{"compound": "trigonal NaNi₂S₂", "space_group": "P-3m1, no. 164", "method": "r²SCAN", "maximum local moment m_max [μB]": 0.74, "saturation magnetization [T]": 0.00, "absolute spin polarisation at the Fermi level [%]": 0.0, "min(E_non-FM) − E_FM [meV per magnetic atom]": -8}
{"compound": "RbCr2F7", "space_group": "Pmc21", "method": "r2SCAN+U", "maximum local moment m_max [μB]": 2.36, "saturation magnetization [T]": 0.00, "min(E_non-FM) − E_FM [meV per magnetic atom]": -11}
{"compound": "triclinic ordered Sn₀.₂Ge₀.₈Te", "space_group": "P1, no. 1", "method": "r2SCAN+rVV10", "calculated minimum direct band gap [eV]": 0.55}
{"compound": "orthorhombic AgBaYTe₃", "space_group": "Cmcm, no. 63", "method": "HSE", "calculated E_gap [eV]": 1.36}